Crystal  Symmetry  System  Theory  Remark  Result
amorphous In-Zn oxide (In:Zn = 1:5)  -  H atom (of a hydroxyl; nearest O at 0.976 and 2.27 Å; its O has Zn at 2.01 Å (which has 4 O), Zn at 2.14 Å (4 O), In at 2.49 Å (6 O)) at interstitial H (charge +1; as a hydroxyl; nearest metals Zn at 2.4 Å, Zn at 2.4 Å, Zn at 2.6 Å, Zn at 2.6 Å and In at 2.7 Å)  r2SCAN meta-GGA  such values missed their lab check, which had only other elements; a learned potential made the glass  ²H C_Q 0.272 MHz; EFG asymmetry parameter η 0.02
Zn_3/β-Mo2N(001) (bare surface)  -  lowest form found, unreacted with the surface  GGA-PBEsol  the same calculation in r2SCAN+rVV10 missed its lab check  average adatom–adatom binding energy per atom of the cluster, isolated-adatom reference (positive = attractive) -0.04 eV; energy to remove one atom from the cluster as an isolated adatom 0.40 eV; per-atom energy with the bulk metal as zero -0.16 eV; energy released per atom on forming the adsorbed cluster from free gas-phase atoms (positive if exothermic) 1.74 eV
potassium tantalate  #221  cubic perovskite structure, in tension along [110], other stresses relaxed  r2SCAN meta-GGA  run without spin, though a magnetic state lies lower at the highest stress; past the first instability in r2SCAN  true tensile stress σ at ε = 1% 3.01 GPa; true tensile stress σ at ε = 2.5% 7.42 GPa; true tensile stress σ at ε = 5% 14.5 GPa; true tensile stress σ at ε = 7.5% 21.2 GPa; true tensile stress σ at ε = 10% 27.5 GPa; true tensile stress σ at ε = 12.5% 33.4 GPa
β-gallium oxide  #12  Li incorporated on the Ga sublattice next to Fe incorporated on the Ga sublattice, in its lowest form at each charge  DD-r2SCAN  not checked against measurements  relaxation volume in charge state -2 with the Fermi level at the valence band maximum 5.2 Å³; defect relaxation volume in charge state -2 at EF = E_CBM -9.1 Å³
gaseous IrMe(CO)3  -  name: tricarbonyl(methyl)iridium  binary-encounter-Bethe (BEB) theory on G0W0 levels//ωB97X-D3(BJ)  not checked against measurements  total electron-impact ionization cross section at the peak 19.1 Å²; electron impact energy at maximum σ_ion 80 eV
HfZrO4  Pc  C on O's site next to Ta on Hf's site, polar orthorhombic phase, Hf and Zr in alternate (001) planes, charge -3, on the O site with 2 Hf at 2.13 to 2.25 Å and 2 Zr at 2.13 to 2.26 Å, atom: O with 1 Hf at 2.05 Å, 1 Ta at 2.13 Å, 2 Zr at 2.18 to 2.44 Å and 3 O at 2.46 to 2.56 Å, 2.1 Å from the defect  HSE06 ΔSCF on r2SCAN geometries  such values missed their lab check  O 1s XPS chemical shift vs. the equivalent site in the defect-free crystal -0.32 eV; O 1s core-level binding energy shift relative to the average over O sites in the perfect crystal -0.56 eV
strontium fluoride  #225  fluorite-type structure, in tension along [110], other stresses relaxed  r2SCAN meta-GGA  -  minimum eigenvalue of the acoustic tensor at 12.5% tensile strain 13.5 GPa
a-InGaZnO4 surface at a coverage of 6.9 OH/nm²  -  loss peak (mostly the O-H stretch of OH bonded to Ga) in the infrared difference spectrum (after less before, reacting groups only, field normal to the surface, 20 cm-1 line width) of the step O-H* + TiCl4 → O-TiCl3* + HCl, 1.2 nm² cell  r2SCAN+rVV10  not checked against measurements; one small patch, and a learned potential made the glass; the product may have lower forms  integrated IR intensity of a single line as high as the loss peak, per cell 7.9 km/mol
amorphous ZrO2 film on amorphous Al2O3  -  Zr atom (bonded to 5 O at 2.00 to 2.13 Å; 2.4 Å from the defect's centre; 0.4 Å into the amorphous ZrO2 from the interface) at an O vacancy (charge 0; 2.0 Å into the amorphous Al2O3 from the interface) in a stack  PBEsol ΔSCF on HSE06 geometries  atoms' shifts narrowly missed their lab check; one small model of the interface  ΔEB(Zr 3d) referenced to the average line position inside the a-ZrO2 layer without the defect -0.36 eV; initial-state part of ΔEB(Zr 3d) w.r.t. the mean EB of interior sites in amorphous ZrO2 with the defect absent -0.32 eV; ΔBE(Zr 3d), final-state component, w.r.t. avg. BE inside defect-free a-ZrO2 -0.04 eV
cation-codoped polar orthorhombic ZrO2 containing Al (3.12% of cation sites) and V (3.12% of cation sites)  -  stress-free, one quasi-random Zr30AlVO64 cell, single domain, axis 1 the long one and 3 along the polarization as counted from fluorite  GGA-PBEsol  not checked against measurements  d33 -2.1 pm/V; d31 -6.1 pm/V; d32 -2.8 pm/V; d15 -7.1 pm/V; d24 14.6 pm/V; d33,f with in-plane substrate clamping, along c -4.74 pm/V
ferroelectric orthorhombic hafnium oxide  -  Si incorporated on the Hf sublattice next to Sc incorporated on the Hf sublattice, charge -2, spin 1/2, about C1 symmetry, nucleus: O with 3 Hf at 2.07 to 2.18 Å, 2.58 Å from the atom with the most spin  HSE06 hybrid DFT  the electron may be partly the host's own  isotropic ¹⁷O hyperfine constant A_iso -24.1 MHz; A_dip(¹⁷O) (A∥ = A_iso + 2A_dip) -3.44 MHz; ¹⁷O CQ 1.63 MHz; EFG asymmetry parameter η 0.84; site spin magnetisation (Voronoi-cell integration) 0.034 electrons; spin-up minus spin-down s occupation in the atom's PAW sphere 0.003 electrons
substitutional W at the Ni site 1.4 Å below the Al-terminated NiAl(100) surface  -  -  r2SCAN+rVV10 on rescaled rev-vdW-DF2 geometries  the same calculation in rev-vdW-DF2 missed its lab check on pure metals; the clean slab may be magnetic  formation energy of substitutional W on the Ni site, referenced to solid W and ferromagnetic solid Ni 1.92 eV
the reaction CH2C(OH)CHCO* → CH2C(O)CHCO* + H* on Rh(100)  -  -  harmonic transition-state theory on r2SCAN+rVV10//rev-vdW-DF2  the same calculation in rev-vdW-DF2 missed its lab check on barriers  log10 of the rate constant of the forward reaction in s⁻¹ at 200 °C 9.2; log10 of the rate constant of the forward reaction in s⁻¹ at 300 °C 9.9; log10 of the rate constant of the forward reaction in s⁻¹ at 400 °C 10.3; 300 °C reverse rate constant per site at unit coverages, log10(k/s⁻¹) 2.7; reactive sticking coefficient at 300 °C (log10) 0.0
wurtzite AlN  P63mc  Zr on Al's site next to interstitial H, charge -1, spin 1/2, about Cs symmetry  r2SCAN on HSE06 geometries  -  sum of Al atomic spin populations 0.18 electrons; sum of H atomic spin populations 0.07 electrons; sum of N atomic spin populations 0.25 electrons; sum of Zr atomic spin populations 0.50 electrons
amorphous HfSiO4  -  reaction Hf-O + CH3OH → Hf-OCH3 + H-O of one molecule with one Hf-O bond, at one 2 Å bond picked for a low transition state, with the attacked Hf bonded to 6 O, and the leaving O to 1 Si and 1 Hf at an angle of 164° to the bond  rev-vdW-DF2 on r2SCAN+rVV10 geometries  the same calculation in r2SCAN+rVV10 missed its lab check on reaction energies; a learned potential made the glass; other bonds change too; the search is unsure in glasses with a metal  net reaction energy E_rxn (reference: molecule in vacuum and empty glass matrix, negative values favorable) -0.77 eV
CoAl  Pm-3m  under a constant hydrostatic pressure of 4 GPa, in tension along [100], other stresses relaxed, stress and strain counted from the hydrostatic state  r2SCAN meta-GGA  run without spin, though a magnetic state lies lower at the highest stress  true tensile stress σ at ε = 15% 21.0 GPa; true tensile stress σ at ε = 17.5% 21.8 GPa; true tensile stress σ at ε = 20% 22.4 GPa; true tensile stress σ at ε = 22.5% 23.4 GPa; true tensile stress σ at ε = 25% 24.8 GPa
4H-silicon carbide  -  P incorporated on the Si sublattice next to a C-on-Si antisite defect, 4H polytype, charge -1, on the Si site with 4 C at 1.88 to 1.89 Å, atom: C with 1 P at 1.70 Å and 2 Si at 1.81 to 1.82 Å, 1.7 Å from the defect  r2SCAN meta-GGA  -  net Bader charge on C in the ground state -2.46 e; C Bader charge variation ΔQ with respect to the perfect lattice 0.27 e
anatase (titanium dioxide)  -  Y incorporated on the Ti sublattice next to N incorporated on the O sublattice, in its lowest form at each charge  HSE06 hybrid DFT  an unsure charge correction; the pair may not be bound; not checked against measurements  formation enthalpy change ΔHf of the defect (q = -2, EF = E_VBM) at +1.5% hydrostatic volumetric strain -358 meV; formation energy at +2% (001) biaxial strain relative to the unstrained crystal, charge state -2, Fermi level at the valence band maximum -512 meV; E_form(ε = +1%) − E_form(ε = 0), uniaxial σ ∥ [100], q = -2, EF = EV, lowest-energy orientation -114 meV
amorphous In-Ga-Zn-O (In:Ga:Zn = 1:1:4)  -  O atom (bonded to 1 In, 1 Ga and 1 Zn; 3.28 Å from the defect) at an O vacancy holding one H (charge -1; as H on metal; the missing O was bonded to 1 In and 3 Zn; nearest metals Zn at 1.7 Å, Zn at 1.9 Å, Zn at 2.0 Å, In at 2.4 Å and Zn at 3.6 Å)  r2SCAN meta-GGA  not checked against measurements; a learned potential made the glass; it may ionize in a larger cell; metals trap two of the electrons, and in HSE06 such forms are almost never as stable as charge +1; includes a lasting rearrangement of the glass; without the cell's charged background, about 0.2 eV higher per unit of positive charge; with the core hole its sign may differ  initial-state ΔBE(O 1s) vs. the O mean in the defect-free film -0.39 eV; initial-state O 1s core-level binding energy shift relative to the same atom in the defect-free structure 0.21 eV
yttrium aluminum garnet (YAG)  -  K interstitial, with the pure elements as reservoirs  HSE06 hybrid DFT  a lower state may be missing; not checked against measurements  midgap formation energy 5.54 eV; most stable charge state with the Fermi level at midgap 1 e; formation energy at the VBM for charge state +1 2.40 eV
a free-standing (211) film of 5 cation layers cut from antipolar orthorhombic (Pbca) ZrO2  -  indexed on a 10.1 × 5.3 × 5.1 Å cell, with 4 × (O replaced by 2 F) on each face per 91 Å² cell  LDA on r2SCAN+rVV10 geometries  not checked against measurements  E_surf (mean of both faces, relative to the crystal and free HF and H2O at 0 K) -0.17 J m⁻²; E_rel w.r.t. bulk monoclinic P21/c, HF(g) and H2O(g) at 0 K -23.2 meV per cation; energy of the uncleaved crystal above the bulk monoclinic phase (space group P21/c) 26.4 meV per cation; total-energy change per oxygen atom of the bare film replaced by 2 F, with uptake of HF and release of H2O (exothermic if negative) -2.286 eV; unsigned vacuum potential jump ΔV_vac between opposite faces 0.00 eV
decomposition of adsorbed Al(C2H5)3 to adsorbed Al(C2H5)2 and adsorbed C2H5 on Al/Ru-terminated RuAl(110)  -  -  rev-vdW-DF2  this method puts whole depositions too far uphill  reaction energy for separately adsorbed reactants and products -0.31 eV
Zr(NMe2)4 adsorbed on β-Si3N4(0001) with 6.0 OH and 6.0 NH per nm²  -  coverage 0.67 per nm², reacted: ZrC8H25N4 (with H from the surface, on O)  RPBE-D3//r2SCAN+rVV10  not checked against measurements; the surface is metastable, as it has a lower form; other products may be lower  reactive adsorption energy E_ads vs. gas-phase adsorbate (more negative = stronger binding) -1.89 eV
h-boron nitride  #194  O incorporated on the N sublattice next to Al incorporated on the B sublattice, at the measured lattice, charge +1  r2SCAN meta-GGA  -  q_Bader(B) averaged over 2 atoms 2.0 Å from the defect center 2.25 e; q_Bader(N) averaged over 2 atoms 2.1 Å from the defect center -2.25 e; Bader atomic charge at a single N site (distance to defect centre: 2.5 Å) -2.30 e; q_Bader(N) averaged over 2 atoms 2.6 Å from the defect center -2.22 e; q_Bader(B) averaged over 2 atoms 2.7 Å from the defect center 2.22 e; q_Bader(N) averaged over 2 atoms 3.2 Å from the defect center -2.22 e
one Cd atom on a free-standing graphene membrane with a F-terminated nanopore made by removing one six-membered ring, with 6 rim atoms bearing one F each  -  -  r2SCAN+rVV10  this method missed its lab check; a lower state that displaces an atom of the sheet isn't counted; a site away from the opening is lower  E_sheet + E_free atom − E_sheet+atom at the most stable site 0.11 eV; relative energy of the deepest site (zero: Cd atom in its bulk) 1.22 eV; energy at the most stable site relative to an adatom on the pristine sheet 0.07 eV
Cu on Si's site near the interface of pseudomorphic Si0.75Ge0.25 on Si(001)  -  2.0 Å into the Si0.75Ge0.25 from interface 1, at a site bonded to 4 Si  HSE06 hybrid DFT  one site in one model  integrated spin density in charge state 0 1 μ_B; distance from the Cu atom to its nearest bonded neighbor, Si, in the 0 charge state 2.317 Å; IAO atomic charge of Cu for the defect in charge state 0 0.65 e; largest local magnetic moment by Hirshfeld analysis, on Cu, charge state 0 0.17 μ_B
gas-phase reaction W(CH3O)Cl5 + CH3OH → W(CH3O)2Cl4 + HCl  -  -  ωB97M-V//ωB97X-D3(BJ) (ωB97X-V for some structures)  this method missed its lab check on activation energies; part of the path wasn't followed, so the barrier may be higher  H(TS) − H(separated reactants) at 298 K on the singlet (S = 0) surface 55.5 kJ mol⁻¹
formation of CH3CH(CH3)O* and an adsorbed silicon atom from SiOCH(CH3)2* on silicon/titanium-terminated Ti5Si3(0001)  -  -  harmonic transition-state theory on optB88-vdW//rev-vdW-DF2  the same calculation in rev-vdW-DF2 missed its lab check on barriers; the program warned about an electronic state  log10 of the rate constant of the forward reaction in s⁻¹ at 200 °C 9.7; log10 of the rate constant of the forward reaction in s⁻¹ at 300 °C 10.2; log10 of the rate constant of the forward reaction in s⁻¹ at 400 °C 10.6; 300 °C reverse rate constant per site at unit coverages, log10(k/s⁻¹) -0.7
reaction Ru(CH2CHCH2)2(cod)* → Ru(CH2CHCH2)(CH2CCH2)(cod)* + H* on Ru(0001) precovered with 1.9 CH2CHCH2 per nm²  -  1.59 nm² cell, cod: 1,5-cyclooctadiene  optB88-vdW//rev-vdW-DF2  the same calculation in rev-vdW-DF2 missed its lab check on clean surfaces' barriers  forward barrier Ea,fwd, referenced to the adsorbed reactant 0.83 eV
the reaction Ti(CH3)2(NH3)Cp2* → Ti(CH3)(NH3)Cp2* + CH3* on N/Ti-terminated TiN(100)  -  -  r2SCAN+rVV10//rev-vdW-DF2  the same calculation in rev-vdW-DF2 missed its lab check  forward barrier Ea,fwd, referenced to the adsorbed reactant 0.45 eV
zinc-blende gallium arsenide  -  missing As atom next to C incorporated on the As sublattice, charge +2, Cs symmetry  HSE06 at r2SCAN's lattice  -  average distance between the defect C and its 3 neighbouring Ga atoms in a supercell of 64 lattice sites sampled at a single k-point 2.020 Å
B3-type AlN with cation-site occupancies of 4.17% Ga and 4.17% La  -  stress-free, one quasi-random Al44Ga2La2N48 cell  r2SCAN+rVV10  -  volume per cation 21.58 Å³